Q: What does SevenNet-0 (machine-learned potential) give for V2Fe4Ni3Pt3 (No. 139)?
A: The highest zone-center phonon frequency of the computed cell is 237.2 1/cm and the mixing energy relative to VFe2Pt3 and VFe2Ni3 in the P4/mmm structure is 4.220 meV atom⁻¹.

Q: What does PBEsol give for ordered Ta0.8Nb0.2W (No. 123)?
A: The lowest Γ-point phonon frequency excluding acoustic modes (imaginary reported as negative) is 42.04 1/cm.

Q: What does r2SCAN give for a neutral In vacancy (site 4 of 5) in MgLa3In12 (No. 123) (32-atom cell)?
A: The mean outward NN displacement Δr around the defect is -0.049 Å and the largest displacement of a host atom is 0.218 Å.

Task: estimate the rVV10 result for PbCdBr2I2 (No. 12) (remark: doubtful).
Answer: hole eff. mass (directional harmonic avg.) 0.736 mₑ

Task: estimate the LDA result for the (110) facet of ZrCd (No. 129) (8.7 Å film).
Answer: density of states within about 0.2 eV of the Fermi energy 0.882 states/eV per atom

Task: estimate the PET-MAD-S 1.6 (machine-learned potential) result for CsKSiF2Br2Cl2 (No. 22).
Answer: highest zone-center phonon frequency of the computed cell 858.2 1/cm and mixing energy relative to Cs2SiF2Br2Cl2 and K2SiF2Br2Cl2 in the Fmmm structure 14.94 meV atom⁻¹

Q: What does PET-MAD-S 1.6+D3(BJ) (machine-learned potential) give for SrYSe2F (No. 129)?
A: The lowest Γ-point phonon frequency excluding acoustic modes (imaginary reported as negative) is 12.43 1/cm.

Q: What does r²SCAN+SOC give for Ti2Ni-type Hf2Pt?
A: The calculated electronic gap between occupied and empty levels is 0.121 eV.

Task: estimate the r2SCAN result for the (001) facet of Ba2NbN3 (No. 15) (6.6 Å film).
Answer: electron affinity χ 1.36 eV

Task: estimate the WC result for the (001) facet of RhIn4 (No. 123) (17.9 Å film).
Answer: calculated electronic band gap 0.00 eV

Q: What does vdW-DF-cx give for the (10-10) facet of Pb6STe5 (No. 164) (11.7 Å film) (remark: doubtful: it includes the strain energy of another functional's geometry)?
A: The surface formation energy is 0.55 J/m2.

Task: estimate the r2SCAN result for VPtAl2 (P4/mmm).
Answer: unit-cell parameter a 3.983 Å and c-axis length 3.570 Å

Task: estimate the r2SCAN result for YScC3N6 (No. 8).
Answer: mean bond length at the Y site for 7-fold coordination 2.403 Å and mean bond length at the Sc site for 7-fold coordination 2.323 Å

Q: What does PBEsol give for an As atom occupying a Sb lattice site in YbCuSb (No. 36) (1 in 8) (remark: doubtful: the cells may differ in a second way, such as a distortion that only some of them made, so their differences needn't come from the stated change)?
A: The unit-cell parameter a is 4.382 Å, the unit-cell parameter b is 7.586 Å, the c-axis length is 7.504 Å, the ⟨d_NN⟩ (dopant site, 3-fold coordination) is 2.432 Å and the volume change per atom is 0.470 %.

Task: estimate the HSE12 result for SrMnGe (No. 129).
Answer: net spin moment 1.35 μ_B/atom

Q: What does LDA give for MgZr3N (No. 221)?
A: The density of states within about 0.4 eV of the Fermi energy is 0.579 states/eV per atom.

Q: What does LDA give for a sheet of Hf2ZrV2Se10 (No. 12) (2 layers)?
A: The net spin moment is 0.15 μ_B/atom.

Q: What does PBEsol give for ScTiIrNi (F-43m)?
A: The calculated electronic band gap is 0.00 eV.

Task: estimate the HSE06 result for TiCu2 (No. 194).
Answer: calculated electronic band gap 0.00 eV

Q: What does optB86b-vdW give for a neutral F interstitial in SnPt3Se8 (No. 12) (24-atom cell, from the pure elements) (remark: doubtful: it includes the strain energy of another functional's geometry)?
A: The formation energy E_f is -1.33 eV.

Q: What does LDA give for the (100) facet of PdAu2Zn6 (No. 12) (16.7 Å film)?
A: The vacuum work function is 4.28 eV.

Task: estimate the r²SCAN+rVV10 result for the (11-20) facet of Ni2SnSb (No. 187) (7.8 Å film).
Answer: surface formation energy 1.53 J/m2

Task: estimate the r2SCAN result for the (010) facet of Nb2Ni2GeSi (No. 26) (7.1 Å film).
Answer: surface formation energy 2.41 J/m2

Q: What does r2SCAN give for a neutral native Ca interstitial in ordered Ba0.5Ca0.5N2 (No. 5) (24-atom cell)?
A: The density of states within about 0.4 eV of the Fermi energy is 0.505 states/eV per atom.

Q: What does PBEsol give for the (010) facet of TiTe (No. 62) (11.0 Å film)?
A: The surface formation energy is 1.07 J/m2.

Q: What does PBEsol give for a neutral Al vacancy in HfPtAl (No. 190) (36-atom cell, from the pure elements)?
A: The formation energy E_f is 2.81 eV.

Q: What does HSE03 give for MgZn2SSe2 (No. 119)?
A: The calculated smallest direct gap is 2.773 eV and the hole eff. mass (directional harmonic avg.) is 0.400 mₑ.

Task: estimate the PBEsol result for Ti3Ta2C4 (C2/m).
Answer: volume per atom 11.3 Å³/atom

Task: estimate the r2SCAN result for Y5Hf3As8 (No. 166).
Answer: unit-cell parameter a 7.964 Å and c-axis length 19.62 Å

Q: What does GAM give for the (11-20) facet of HfTiNi2Si2 (No. 160) (4.0 Å film)?
A: The electron affinity χ is 3.67 eV.

Q: What does HSE06 give for In substituting for Cd (site 1 of 4) in Cd6S5Se (R3) (1 in 12) (remark: doubtful: it includes the strain energy of another functional's geometry)?
A: The substitutional energy is 1.23 eV.

Task: estimate the PET-OMat-S+D3(BJ) (machine-learned potential) result for AgIn2AsTe2 (No. 119).
Answer: bulk modulus 46 GPa